Crystal	System	Theory	Remark	Segregation energy relative to an interstitial site in bulk Ru (negative = favorable segregation) [eV]
H at the coincidence interface of Ru(0001) with Ta-terminated WC-type TaN(0001)	most stable interstitial site, one solute atom per 1.01 nm², matched at 16:13 surface cells, rotated by 13.9°, TaN strained by 2.2% and 2.2%	r2SCAN	not checked against measurements; an idealized interface, with no sites tried inside the TaN	-0.55
oxygen at the coincidence-lattice interface of ruthenium (0001) with the nitrogen-terminated (111) face of TiN	solute replacing the most compressed Ru atom, one per 1.01 nm², 16:13 surface-cell coincidence, 13.9° rotation, strain on TiN 0.3% and 0.3%	r2SCAN	not checked against measurements; an idealized interface, with no sites tried inside the TiN	-1.63